Calculations on Re on Al's site in α-Al2O3 [R-3c] (charge -1, spin 1/2, about C1 symmetry, nucleus: Al with 6 O at 1.81 to 2.00 Å, 3.28 Å from the atom with the most spin) with DD-PBE0 on HSE06 geometries (remark: the isotropic part lacks core polarization) yield an isotropic hyperfine parameter a for ²⁷Al of 9.33 MHz and an axial part b of the aluminum-27 hyperfine interaction (A∥ = A_iso + 2b) of 0.78 MHz.
With binary-encounter-Bethe (BEB) theory on G0W0 levels//ωB97X-D3(BJ), we obtain for gaseous Ru(O2CH) (name: (formato)ruthenium) (remark: not checked against measurements) a total cross section for ionization by electron impact at 70 eV of 12.6 Å², a total cross section for ionization by electron impact at 100 eV of 12.5 Å², a total cross section for ionization by electron impact at 200 eV of 10.4 Å², a total cross section for ionization by electron impact at 500 eV of 6.33 Å² and a total cross section for ionization by electron impact at 1000 eV of 3.90 Å².